Calculated properties

formula  system  functional  remark  activation barrier (from the adsorbed state) [eV]  transition-state energy (relative to the separated reactants) [eV]  reverse barrier (from the adsorbed products) [eV]  overall barrier (largest rise from any state to a later one, desorption included) [eV]
amorphous SiO₂ slab terminated with OH at an areal density of 4.1 nm⁻²  etch step (*O)SiF3 + COF2(g) → *OCOF + SiF4(g) (COF2 breaking the last Si-O back bond; once the site has reacted with 2 HF), initial d(Si-F) = 1.56, 1.57, 1.57 Å and d(Si-O) = 1.60 Å at the reacting Si, 1.60 Å bond broken, cell area 1.45 nm²  rev-vdW-DF2//r2SCAN+rVV10  r2SCAN+rVV10 missed its lab check on barriers; one patch of a glass that a learned potential made; one site of one small amorphous model; the surface is metastable, as it has a lower form  1.63  1.23  1.68  1.63